Calculated properties

compound & space group & case & functional & result \\
\hline
tetragonal MgBaPH & P4/nmm & in the unit cell of BaMgAsH & HSE06 & calculated minimum direct energy gap 2.327 eV; Voigt–Reuss–Hill shear modulus 24.31 GPa; Hill-averaged Young's modulus 59.03 GPa; elastic tensor component C$_{11}$ 88.84 GPa; elastic tensor component C$_{12}$ 5.59 GPa; elastic tensor component C$_{13}$ 20.63 GPa \\
cubic Zn$_{7}$Fe & Fm$\bar{3}$m & - & WC & net magnetic moment μ 0.22 μ_B/atom \\
PbCdCu2Te4 & I-42m & - & r2SCAN & average volume per atom 31.1 Å³/atom \\
hexagonal NiRu$_{9}$ & P$\bar{6}$m2 & under biaxial strain of -3.6% in the (0001) plane, other dimensions fixed & vdW-DF3-opt1 & electronic density of states near the Fermi level (within about 0.2 eV) 0.832 states/eV per atom \\
cubic CuO & Fm$\bar{3}$m & - & PBEsol & K$_{0}$ 208 GPa \\
rhombohedral CrV$_{2}$TiN$_{4}$ & R3m & - & PET-OMat-S (machine-learned potential) & formation energy from the elements -1.07 eV/atom \\
cubic UKCsBr$_{6}$ & F$\bar{4}$3m & biaxial ε$_{∥}$ = +1.5%, (111) plane & PBEsol & largest atomic spin magnetic moment 2.084 μB; E$_{strain}$ 0.962 meV/atom; average in-plane stress (σ$_{xx}$ + σ$_{yy}$)/2 (tensile > 0) 0.301 GPa \\
RuBi2 & Pnnm & - & vdW-DF3-opt1 & electronic density of states near the Fermi level (within about 0.2 eV) 0.257 states/eV per atom; energy relative to the C2/m phase -12.65 meV/atom \\